{"compound": "AuGaSe2", "space_group": "Cc", "method": "r2SCAN+rVV10", "C46 [GPa]": 6.0}
{"compound": "KMo2O2(PO4)(P2O7)", "space_group": "C2/c", "method": "r2SCAN+U", "C44 [GPa]": 23.1, "C55 [GPa]": 37.7, "C66 [GPa]": 31.6, "C15 [GPa]": -0.7, "C25 [GPa]": -3.3, "C35 [GPa]": 9.6}
{"compound": "Sc5GeTe4", "space_group": "I4/m", "method": "DFT-r2SCAN", "C11 [GPa]": 122, "C12 [GPa]": 38.3, "C13 [GPa]": 26.2, "C33 [GPa]": 162, "C44 [GPa]": 29.3, "C66 [GPa]": 32.9}
{"compound": "PrPd3S4", "space_group": "Pm-3n", "method": "DFT-r2SCAN", "C11 [GPa]": 158, "C12 [GPa]": 87.5, "C44 [GPa]": 34.7}
{"compound": "Ca2Ni4CuGe3", "space_group": "P-4m2", "method": "DFT-r2SCAN", "C11 [GPa]": 159, "C12 [GPa]": 59.1, "C13 [GPa]": 102, "C33 [GPa]": 145, "C44 [GPa]": 48.6, "C66 [GPa]": 26.3}
{"compound": "Sr2LaSbO6", "space_group": "P21/c", "method": "DFT-r2SCAN", "C44 [GPa]": 59.1, "C55 [GPa]": 49.5, "C66 [GPa]": 73.1, "C15 [GPa]": -1.8, "C25 [GPa]": 12.2, "C35 [GPa]": -13.0}
{"compound": "Y4GeBiTe2", "space_group": "P2/m", "method": "r2SCAN+rVV10", "C46 [GPa]": 18.4}
{"compound": "C7H5CuN5O3", "space_group": "P-1", "method": "r2SCAN+rVV10", "C11 [GPa]": 42.6, "C12 [GPa]": 20.7, "C13 [GPa]": 16.7, "C22 [GPa]": 44.8, "C23 [GPa]": 16.7, "C33 [GPa]": 26.2}
{"compound": "Y3MgPd2", "space_group": "P4/mmm", "method": "DFT-r2SCAN", "C11 [GPa]": 114, "C12 [GPa]": 52.8, "C13 [GPa]": 54.6, "C33 [GPa]": 53.8, "C44 [GPa]": 31.0, "C66 [GPa]": 30.3}
{"compound": "Ba4RhAg", "space_group": "C2/c", "method": "r2SCAN+rVV10", "C46 [GPa]": -0.2}
{"compound": "Fe2Ir", "space_group": "C2/m", "method": "DFT-r2SCAN", "C44 [GPa]": 134, "C55 [GPa]": 96.1, "C66 [GPa]": 142, "C15 [GPa]": -59.7, "C25 [GPa]": -7.0, "C35 [GPa]": 61.0}
{"compound": "Ti4Mn3Ir", "space_group": "Pmmm", "method": "DFT-r2SCAN", "C11 [GPa]": 284, "C12 [GPa]": 84.9, "C13 [GPa]": 82.1, "C22 [GPa]": 272, "C23 [GPa]": 114, "C33 [GPa]": 228}